Q: What does HSE06 give for a vacancy–Sn defect pair (Vac$_\text{Si}$–Sn$_\text{Ge}$) in zinc-blende Si$_{0.5}$Ge$_{0.5}$ (an ordered alloy, charge -1, spin 1/2, about Cs symmetry, nucleus: Si with 3 Ge at 2.39 to 2.45 Å and 1 Sn at 2.73 Å, 4.25 Å from the atom with the most spin) (remark: sensitive to the k-mesh; rough, as it's sensitive to the k-mesh; the isotropic part lacks core polarization)?
A: The isotropic HFCC of ²⁹Si is 43.4 MHz and the anisotropic HF interaction constant b for ²⁹Si (defined by A∥ = a + 2b) is 3.60 MHz.

Q: What does HSE06 on r²SCAN+rVV10 geometries give for polar orthorhombic (Pca21) HfO2 with N on 1.56% of the anion sites and H on 1.56% of the anion sites (stress-free, Hf32O62NH cell, uniform polarization reversal through the tetragonal structure) (remark: not checked against measurements)?
A: The barrier height for polarization switching is 76.7 meV per formula unit.

Q: What does r²SCAN give for the Si-O pair (Si on Al's site and O off-centre on a vacant Ni site) in NiAl (Pm-3m) (CsCl type structure, 108-site supercell, 3.29 Å apart, on lattice sites 2.48 Å apart, sharing no host neighbours, O beside 4 Al and 1 Ni) (remark: not checked against measurements; may include binding to the vacancy beside O)?
A: The pair binding energy (positive when binding is favorable) is 0.005 eV.

Task: estimate the transition-state theory on HSE06-D3(BJ)//r²SCAN+rVV10 result for the reaction In(CH3)3(g) → In(CH3)2* + CH3* (dissociative adsorption) at two neighbouring rebonded atoms at a step's foot (bare Si and bare Si) on otherwise H-covered Si(001)-2×1 with rebonded SB steps (4.73 nm² cell) (remark: r2SCAN+rVV10 missed its lab check on barriers; a barrierless path may exist; a lower path may exist).
Answer: log10 of the rate constant in s⁻¹ from the adsorbed state at 1000 °C 11.1

Q: What does r²SCAN with a full core hole give for an O atom (neighbours Ga at 1.80 Å (which has 4 O), Ga at 1.91 Å (5 O), In at 2.08 Å (5 O)) in a-InGaZnO (In:Ga:Zn = 4:1:1) (defect-free, melt-quenched sample 6, broadened by 1 eV, energy scale aligned to the experimental peak of ZnO) (remark: such values missed their lab check; a learned potential made the glass)?
A: The O K-edge absorption onset at a cross section of 0.25 Mb is 532.33 eV, the center of gravity of the O K-edge absorption from 528 to 548 eV is 538.97 eV, the photon energy of the 1st of 3 absorption maxima at the oxygen K edge is 534.5 eV, the absorption peak position E$_{peak}$ at the O K edge (peak 2 of 3) is 537.6 eV and the hν at O K-edge XAS peak 3 of 3 is 539.5 eV.

Task: estimate the r²SCAN result for an O atom (bonded to 2 In and 2 Zn at 1.96 to 2.23 Å) in amorphous indium zinc oxide with an atomic In:Zn ratio of 1:1 (non-defective cell, melt-quench realization 6) (remark: such values missed their lab check; a learned potential made the glass; the sign means little, as η is near 1).
Answer: ¹⁷O quadrupolar coupling constant C_Q 1.71 MHz and quadrupolar asymmetry parameter η$_Q$ 0.98

Q: What does RPBE//r²SCAN+rVV10 give for the reaction Zn(C2H5)2(g) → ZnC2H5* + C2H5* (dissociative adsorption; ZnC2H5 goes to the P atom and C2H5 to the In atom) at two bonded surface atoms (bare In and bare P) on pristine (110) facet of InP (1.47 nm² surface cell) (remark: r2SCAN+rVV10 missed its lab check on barriers; a lower path may exist)?
A: The ΔE‡ relative to the adsorbed reactants is 0.04 eV, the barrier height measured from the separated reactants is 0.36 eV, the reverse barrier is 0.75 eV and the overall reaction barrier, taken as the largest uphill energy difference from any earlier to any later state is 0.36 eV.

Q: What does HSE06 on r²SCAN geometries give for Si_Al substitutional defect at a 30° Shockley partial with Al core in AlAs (aluminum arsenide) (F$\bar{4}$3m, #216) (Burgers vector 1/6⟨112⟩, line along ⟨110⟩, glide plane (111), core structure: glide set, with its core atoms paired along the line, one defect per 16.1 Å of line) (remark: not checked against measurements)?
A: The thermodynamically stable defect charge state at the core, midgap Fermi level is 1 e and the ground-state charge of the defect in bulk material away from the dislocation, E$_F$ at the middle of the band gap is 1 e.

Task: estimate the r²SCAN ΔSCF on r²SCAN+rVV10 geometries result for a Cl atom (in Cl2Sn; bonded to Sn; one of 2 alike) of the adsorbed product of the step O-H* + O-SnCl3* → (O)2SnCl2* + HCl (earlier: SnCl4 binds at O-H and loses Cl as HCl) on amorphous SiO2 with 4.1 OH per nm² (coverage 0.69 per nm²) (remark: its lab check passed, but had no case like this; one small patch, and a learned potential made the glass; the surface is metastable, as it has a lower form; the product may have lower forms).
Answer: BE(Cl 2p3/2) relative to E$_{vac}$ of the surface prior to adsorption (single-line experimental calibration) 205.65 eV

Task: estimate the optB88-vdW on rev-vdW-DF2 geometries result for an ordered monolayer of the silanetriol C12H25F3O3Si (O-H* + R-Si(OH)3 → O-Si(OH)2R* + H2O, R = 12,12,12-trifluorododecyl) on β-Si3N4(0001) with 6.0 OH and 6.0 NH per nm² (2 molecules per nm², 1 per cell) (remark: this kind of calculation missed its lab check; such changes were mostly too negative; the silanes aren't cross-linked).
Answer: WF shift vs. uncoated substrate (flat-band vacuum-level step) -0.28 eV

Q: What does HSE06 give for Mn on Al's site in In3AlAs4 (P-43m) (an ordered alloy) (remark: a further charge may be stable; this method missed its lab check)?
A: The upper limit of the stable charge-state range is 0.00 e and the lowest stable charge state is -1 e.

Task: estimate the HSE06 result for an O atom (bonded to 1 N at 1.33 Å and 2 Zn at 2.01 to 2.07 Å; bonded to the added N; 1.9 Å into the amorphous InGaZn4O7 from the interface) at an O vacancy with added N (charge +4; spin moment 1 μB; 1.7 Å into the amorphous InGaZn4O7 from the interface) in a stack of a-Al$_2$O$_3$ on a-InGaZn$_4$O$_7$ (remark: one small model of the interface; includes a wider rearrangement of the stack; atoms move off their sites).
Answer: net charge on O from ground-state IAO population analysis -0.68 e